Calculated properties

Formula & Space group & System & Functional & Remark & Result \\
\hline
α-quartz SiO$_{2}$ & #154 & Mg–vacancy defect pair (Mg$_{\mathrm{Si}}$–V$_{\mathrm{O}}$), spin-polarized, total moment 1 μB at charge state -1 and 0 μB at charge state -2, not the lowest-energy structure but a metastable one at charge state -2 & r2SCAN & such values missed their lab check & spectral width of the emission at T = 0 K (h⁺ capture, initial q = -2) 0.66 eV \\
transition state of the gas-phase protolysis WHCp2I + HI → WCp2I2 + H2 & - & singlet PES & ωB97X-D3(BJ) & - & breaking W–H bond length 2.59 Å; MBO(W–H) for the breaking bond 0.15; breaking H–I bond length 2.63 Å; MBO(H–I) for the breaking bond 0.00; length of the forming W–I bond 3.61 Å; W–I Mayer bond order (forming bond) 0.48 \\
vacancy-compensated Ga-doped ZrO$_{2}$ in the antipolar Pbca structure, 6.25% Ga on cation sites, 1.56% V_O on O sites & - & Zr$_{30}$Ga$_{2}$O$_{63}$ SQS supercell, one configuration, matched to the polar phase's (001) plane at 0% biaxial strain, own lowest-energy orientation & r2SCAN+rVV10 & not checked against measurements & pseudocubic lattice parameter, shortest axis 5.025 Å; middle pseudocubic lattice parameter 5.051 Å; longest cell edge in the pseudocubic setting 5.261 Å \\
(0001)-oriented hexagonal La$_{2}$O$_{3}$ with a hydroxylated surface (OH coverage: 10.0 nm⁻²) & - & band of the antisymmetric La-O stretch of O bonded to Hf and three La (one mode per cell) at the reacting site after the step O-H* + O-HfCl3* → (O)2HfCl2* + HCl (earlier: HfCl4 binds at O-H and loses Cl as HCl), 1.2 nm² supercell & rev-vdW-DF2 & such values missed their lab check in r2SCAN+rVV10; one of several forms of this termination; the product may have lower forms & wave number (harmonic) 462 cm⁻¹ \\
undercoordinated C site (three Si neighbors, one dangling bond) to which H has been added near the boundary between Al$_{2}$O$_{3}$ and 4H-SiC(0001) & - & d = 1.0 Å into 4H-SiC, interface 2: Al$_{2}$O$_{3}$/C-face 4H-SiC(000$\bar{1}$) & r2SCAN & one site in one model; a lower structure may be missing; a lower state of another sort isn't counted; the same calculation in HSE06 missed its lab check & binding energy (positive if bound) relative to interstitial H 4.8 Å into the 4H-SiC, Fermi level at the VBM of 4H-SiC 2.90 eV; binding energy (positive if bound) relative to interstitial H 4.8 Å into the 4H-SiC, Fermi level at mid-gap of 4H-SiC 3.92 eV; E$_{bind}$(H) w.r.t. H_i 4.8 Å into 4H-SiC, positive if bound, E$_{F}$ at CBM(4H-SiC) 1.43 eV \\
aqueous [Ge(C6H5O3)(OH)5]²⁻ & - & octahedral, singlet, ligand bound by 1 phenolic O; ligand, in any protonation state: maltolate & B3LYP-D4/C-PCM with no outer waters & - & Ge–O(phenolic) bond length 2.029 Å; smallest Ge–O bond length to a hydroxido ligand 1.881 Å; longest Ge–OH bond length 1.926 Å \\
alpha-Al2O3 & R-3c & interstitial Ni, neutral, 1e20 defects/cm³, averaged over directions & PBEsol (partly with r2SCAN force constants) + T-matrix and Boltzmann transport & the same calculation in r2SCAN missed its lab check & reduction in lattice thermal conductivity at 300 K 34 %; extra thermal resistivity at T = 300 K 14 m K/kW \\
Si-O bond breaking in Si(OH)$_{3}$-OSi(CH$_{3}$)$_{3}$ by water attack in aqueous solution, as a cluster model of a silylated oxide or low-k film & - & pure water, 3 explicit water molecules added, via the associative pathway & ωB97M-V/SMD//B3LYP-D4 & this method missed its lab check & in vacuo electronic energy contribution to the free energy of activation at 25 °C 17.2 kJ mol⁻¹; implicit solvation contribution to the free energy barrier at 25 °C 11.2 kJ mol⁻¹; ΔZPE‡ at 25 °C 16.8 kJ mol⁻¹; thermal enthalpy term ΔH‡_therm of the Gibbs energy of activation at 25 °C -6.8 kJ mol⁻¹; activation entropy term −TΔS‡ at 25 °C 60.5 kJ mol⁻¹ \\
AlH(CH$_{3}$) on Al/Sc-terminated Al$_{3}$Sc(111) with 5.2 preadsorbed I atoms/nm² & - & 1.16 nm² surface supercell & rev-vdW-DF2 & this method missed its lab check on clean surfaces; an adsorbed state may be short-lived & change in E$_{ads}$ with respect to the pristine surface (positive = less strongly bound) 0.33 eV \\
gaseous Ga(SiH3) & - & name: (silyl)gallium & G0W0@ωB97X-D3(BJ)//ωB97X-D3(BJ) & - & electron binding energy of occupied level 1, numbered downward from the highest with degenerate levels taken together 7.7 eV \\
aqueous HF$_{2}$⁻ attack on the Si-H bond in SiH(CH$_{3}$)$_{2}$-H as a cluster model of hydrogen-rich SiC or SiCO & - & 1 M etchant, +3 explicit H2O, direct reaction, no adduct formed & ωB97M-V/SMD//B3LYP-D4 & this method missed its lab check & complexation free energy at 25 °C (reactant complex minus separated reactants) 29.9 kJ mol⁻¹; ΔG(separated reactants → TS) at 25 °C for Si–H rupture accompanied by Si–F formation and H transfer 83.7 kJ mol⁻¹; relative Gibbs energy of the post-reaction complex (25 °C, separated reactants as zero) -50.0 kJ mol⁻¹ \\
thermal atomic layer deposition of ruthenium on Ru(10$\bar{1}$1) from (ethylbenzene)(1,3-cyclohexadiene)ruthenium and then HCOOH & - & doses: 10 Pa for 2 s then 100 Pa for 10 s, with 5 s purges, PhEt: ethylbenzene, chd: 1,3-cyclohexadiene & a mean-field microkinetic model on RPBE//rev-vdW-DF2 (worse than guessing on published processes) & this model missed its lab check; the model has no sink for the precursor's carbon, so any that stays limits growth; no growth of Ru; that may be false, as this functional puts deposition too far uphill & net Ru GPC at 100 °C 0.00 atoms/nm²; net Ru GPC at 200 °C 0.00 atoms/nm²; net Ru GPC at 300 °C 0.014 atoms/nm²; net Ru GPC at 400 °C 0.042 atoms/nm² \\
monolayer MoS$_{2}$ capped with amorphous HfO$_{2}$ & - & Hf atom (bonded to 7 O at 2.01 to 2.73 Å; 2.5 Å from the defect's centre; 5.3 Å into the amorphous HfO2 from the interface) at an O vacancy (charge +2; 5.1 Å into the amorphous HfO2 from the interface) in a stack & HSE06 ΔSCF on HSE06+D3(BJ) geometries & atoms' shifts narrowly missed their lab check; one small model of the interface; includes a wider rearrangement of the stack; the frozen core made Hf's shifts 21% too large in test molecules & Hf 4f XPS peak shift toward higher binding energy from the average position inside the amorphous HfO$_{2}$ before the defect is introduced 0.58 eV \\
third transition state in the aqueous cleavage of the Ge-O bond of Ge(OH)F2-OSiH3 (a cluster model of SiGe's oxide) by F⁻ & - & 3 further explicit waters, etchant at 1 mol/L, associative path; at this point: Ge-F forms and H transfer & B3LYP-D4/C-PCM & - & Ge–O distance to the leaving group 1.837 Å; modulus of the imaginary frequency ω$_{i}$ 180 cm⁻¹; length of the forming Ge–F bond 2.222 Å; angle between the incoming and leaving groups at the reaction center 179 ° \\
amorphous InGaZnO$_{4}$ generated with a cooling rate of 3 K/ps & - & O atom (bonded to 1 In, 1 Ga and 2 Zn; 3.52 Å from the defect) at interstitial H (charge -1; as a hydroxyl; nearest metals Ga at 2.4 Å, Zn at 2.4 Å, In at 2.5 Å, In at 2.8 Å and Ga at 3.3 Å) & r2SCAN & not checked against measurements; a learned potential made the glass; it may ionize in a larger cell; metals trap two of the electrons, and in HSE06 such forms are almost never as stable as charge +1; includes a lasting rearrangement of the glass; without the cell's charged background, about 0.2 eV higher per unit of positive charge; with the core hole its sign may differ & initial-state ΔBE(O 1s) vs. the O mean in the defect-free film 0.40 eV; defect-induced initial-state shift in the O 1s binding energy of the same atom 0.05 eV \\
Si$_{2}$N$_{2}$O & #36 & Co incorporated on the Si sublattice, charge -2, spin 3/2, about C1 symmetry, nucleus: O with 1 Si at 1.56 Å and 1 Co at 1.87 Å, 1.87 Å from the atom with the most spin & HSE06 & - & spin-up minus spin-down p occupation in the atom's PAW sphere 0.049 electrons \\